We ran LAK ΔSCF on r2SCAN geometries on a Zn atom (neighbours O at 1.89, 1.99, 2.00 and 2.02 Å; nearest metal Zn at 2.61 Å; 3.93 Å from the defect) at interstitial H (charge +1; as a hydroxyl; nearest metals Zn at 2.5 Å, In at 2.6 Å, Zn at 2.6 Å, Zn at 2.6 Å and Zn at 2.6 Å) in amorphous InZnO_x (In/Zn = 1/3) (remark: not checked against measurements; a learned potential made the glass; without the cell's charged background, about 0.2 eV higher per unit of positive charge) and found that its core-level Zn 2p binding-energy shift (relative to its element's mean in the defect-free film) is 0.20 eV.